{"compound": "Cu5Ge2", "space_group": "Cmcm", "method": "r²SCAN", "CIELAB lightness": 86, "color coordinate a*": 7, "b* coordinate in CIELAB colour space": 10, "chroma C*": 12}
{"compound": "Hf4MoZn3", "space_group": "P4/mmm", "method": "r²SCAN", "CIELAB lightness": 77, "color coordinate a*": 0.00, "b* coordinate in CIELAB colour space": 3, "chroma C*": 3}
{"compound": "Mg4Pt5Ga", "space_group": "P4/mmm", "method": "r²SCAN", "CIELAB lightness": 81, "color coordinate a*": 2, "b* coordinate in CIELAB colour space": 3, "chroma C*": 3}
{"compound": "tetragonal Ca₅PtGa₂", "space_group": "#140", "method": "r²SCAN", "CIELAB lightness": 79, "color coordinate a*": -2, "b* coordinate in CIELAB colour space": 0.00, "chroma C*": 2}
{"compound": "orthorhombic WPd₄Cu", "space_group": "#47", "method": "r²SCAN", "CIELAB lightness": 84, "color coordinate a*": 0.00, "b* coordinate in CIELAB colour space": 0.00, "chroma C*": 0.00}
{"compound": "orthorhombic Na₃Cu₄S₄", "space_group": "#55", "method": "r²SCAN", "CIELAB lightness": 50, "color coordinate a*": -3, "b* coordinate in CIELAB colour space": -3, "chroma C*": 4}
{"compound": "orthorhombic La₈CoNiIr₂", "space_group": "#65", "method": "r²SCAN", "CIELAB lightness": 77, "color coordinate a*": 5, "b* coordinate in CIELAB colour space": 11, "chroma C*": 12}
{"compound": "orthorhombic SrAu₂Ga₅", "space_group": "#71", "method": "r²SCAN", "CIELAB lightness": 86, "color coordinate a*": -1, "b* coordinate in CIELAB colour space": 2, "chroma C*": 2}
{"compound": "tetragonal ordered Mg₀.₅Zn₀.₅In", "space_group": "#123", "method": "r²SCAN", "CIELAB lightness": 95, "color coordinate a*": 0.00, "b* coordinate in CIELAB colour space": 0.00, "chroma C*": 1}
{"compound": "orthorhombic PdSe2", "space_group": "Pbca", "method": "r2SCAN+rVV10", "CIELAB lightness": 71, "color coordinate a*": 3, "b* coordinate in CIELAB colour space": 2, "chroma C*": 4}
{"compound": "tetragonal VNi₄Cu₃", "space_group": "#139", "method": "r²SCAN", "CIELAB lightness": 86, "color coordinate a*": 0.00, "b* coordinate in CIELAB colour space": 2, "chroma C*": 2}
{"compound": "monoclinic Hg₂SiF₅", "space_group": "#8", "method": "r2SCAN+rVV10", "CIELAB lightness": 67, "color coordinate a*": 0.00, "b* coordinate in CIELAB colour space": 1, "chroma C*": 1}